rock salt zirconium nitride in Fm-3m, cubic, +2.4% biaxial strain in the (001) plane, other dimensions held / PET-MAD-S 1.6 (machine-learned potential) (remark: without LO-TO splitting) / maximum zone-center phonon frequency (no LO-TO splitting): 471 cm^-1
cubic Laves phase TiCo2, -3% uniaxial strain along [001] / PBEsol / density of states at the Fermi level: 1.443 states/eV per atom / strain-induced change in total energy: 9.324 meV per atom / longitudinal stress in uniaxial tension (+) or compression (−): -7.951 GPa
loellingite iron diarsenide / PBEsol / arithmetic mean of the Voigt and Reuss shear moduli: 123.1 GPa / E_Hill: 293.8 GPa
monoclinic HfSnO4 in P21/c, monoclinic, on the lattice of HfVO4 / PBEsol / calculated bandgap: 3.87 eV
monoclinic Ge5Si7 in Cm, monoclinic / r2SCAN+rVV10 / calculated bandgap: 0.74 eV
trigonal Si2CGe in P3m1, trigonal, -1.2% uniaxial strain along [0001] / LDA / electronic density of states near the Fermi level (within about 0.2 eV): 0.215 states/eV per atom / average electron speed at the Fermi level: 5.221 10⁵ m/s / strain-induced change in total energy: 1.622 meV per atom / longitudinal stress in uniaxial tension (+) or compression (−): -3.442 GPa
trigonal Ti3Ta3Al2C4 in P-3m1, trigonal, +1.6% biaxial strain in the (11-20) plane, other dimensions held / MACE-MPA-0 (machine-learned potential) / strain-induced change in total energy: 8.742 meV per atom / average of the two in-plane principal stresses (tension taken as positive): 6.502 GPa
trigonal In3Ga3N4Sb2 in P3m1, trigonal / PBEsol / mean atomic volume: 17.7 Å^3/atom
rhombohedral AlNi in R-3m, rhombohedral, +4.5% biaxial strain in the (0001) plane / PBEsol / calculated bandgap: 0.00 eV [expt.: unstrained AlNi (CsCl structure, Pm-3m): band gap = 0 eV (metallic, no gap)]
monoclinic TiVO4 in P21/m, monoclinic / MACE-MPA-0+D3(BJ) (machine-learned potential) (remark: without LO-TO splitting) / maximum zone-center phonon frequency (no LO-TO splitting): 960 cm^-1
tetragonal Cd5S4Te in I-4m2, tetragonal / vdW-DF-cx / electron effective mass m*: 0.10 m₀
WZrC2 in R-3m / PBEsol / ΔEf: -0.53 eV/atom
monoclinic Zn3GeO4 in Cm, monoclinic, at 8 GPa / HSE06 / calculated bandgap: 1.15 eV
BaSi6N8 in Imm2 / r2SCAN / longest Si–neighbour distance in the first coordination sphere: 1.765 angstrom
orthorhombic SiSn in Pmma, orthorhombic, +1.5% biaxial strain in the (001) plane, other dimensions held / r2SCAN (remark: doubtful) / electronic density of states near the Fermi level (within about 0.2 eV): 0.035 states/eV per atom
trigonal Ge2SbGaTe5 in P3m1, trigonal, P3m1 order with 30% unlike pairs / MACE-MPA-0 (machine-learned potential) (remark: doubtful: it includes the strain energy of another functional's geometry) / ΔEf: -0.15 eV/atom